Simulation summary

Ni3Sb2Te2 (Cm) by DFT-r2SCAN -> formation energy -0.2 eV/atom
face-centered cubic La(331) slab by DFT-r2SCAN -> work function 2.9 eV [expt.: La (P63/mmc): work function = 3.3 eV (value at 0 K)]
AgIn<sub>3</sub>P<sub>2</sub>Te<sub>2</sub> (P-4m2, no. 115) by r2SCAN+rVV10 -> bulk modulus 56 GPa
AgCuHgSiSe<sub>4</sub> (I-4, no. 82), Ni in an interstitial position (Ni<sub>i</sub>) by r2SCAN, against HSE06's band edges -> defect's donor level, below the conduction-band bottom 0.16 eV, defect's deepest level, from the nearer band edge 0.16 eV
bismuth cobalt oxide BiCo<sub>2</sub>O<sub>6</sub> (P-31m, no. 162), (0001) surface plane, slab: large by DFT-r2SCAN -> adsorption energy of H by r2SCAN -2.13 eV, adsorption energy of CH3 by r2SCAN -0.86 eV, adsorption energy of H less that of CH3 by r2SCAN -1.27 eV
Cu3AsS4 (Pmn21) by DFT-HSE06 -> formation energy -0.3 eV/atom [expt.: formation enthalpy = -179 kJ/mol, or -0.2319 eV/atom (enargite, 298.15 K)]
ZrSiO<sub>4</sub> (F-43m, no. 216) by DFT-r2SCAN -> density 2.17 g/cm³, energy above competing phases 227 meV/atom, cohesive energy 6.82 eV/atom [expt.: ZrSiO4 (zircon, I41/amd): density = 4.56 g/cm³ (theoretical density)]
MgCdGe<sub>2</sub>As<sub>4</sub> (I-4, no. 82), Ag in an interstitial position (Ag<sub>i</sub>) by a hydrogen-like model (on r2SCAN+rVV10's band mass) (remark: a hydrogen-like estimate) -> defect's donor level, below the conduction-band bottom 0.01 eV, defect's deepest level, from the nearer band edge 0.01 eV
strontium aluminum sulfide SrAl<sub>2</sub>S<sub>4</sub> (Cccm, no. 66) by DFT-r2SCAN -> density 2.70 g/cm³, energy above competing phases 9 meV/atom, cohesive energy 4.66 eV/atom
niobium molybdenum silicide NbMo<sub>2</sub>Si<sub>6</sub> (I4/mmm, no. 139) by DFT-r2SCAN -> formation energy -0.4 eV/atom
Ag<sub>24</sub>NbSb<sub>7</sub>S<sub>32</sub> (Cm, no. 8) by r2SCANh -> magnetic moment 0.0 μB/atom
Sb<sub>4</sub>Te<sub>5</sub>Se (P2/m, no. 10) by DFT-HSE06 -> computed least direct gap 0.35 eV
lithium tantalum niobium oxide Li<sub>4</sub>TaNb<sub>3</sub>O<sub>12</sub> (R3, no. 146), N substitutional on O (N<sub>O</sub>) by the study of a defect (r2SCAN, along one configuration coordinate) -> width of the defect's emission band at half its height, at 300 K 0.72 eV, defect's Huang-Rhys factor 19.4
BiInS3 (Pnma) by HSE06+D3 -> magnetic moment 0.0 μB/atom
Fe3Ir (P63/mmc) by DFT-r2SCAN -> shear modulus 76 GPa, Young's modulus 201 GPa
intermetallic Zr<sub>6</sub>Co<sub>23</sub> (Fm-3m, no. 225) by r2SCAN+rVV10 -> computed band gap 0.0 eV